Simulation summary

- monoclinic sodium manganese(III) oxide (NaMnO2) [P2/c, No. 13], neutral manganese vacancy, cell size N_atoms = 32: DFT-r2SCAN M_tot per cell 1 μB, max. atomic spin moment m_s 3.199 μB